CdZnCe [P63/mmc, #194] | DFT-r2SCAN | net magnetization 0.46 μ_B/atom
AlB2P2Sb [P3m1, #156] | DFT-r2SCAN | calculated minimum vertical band gap 0.791 eV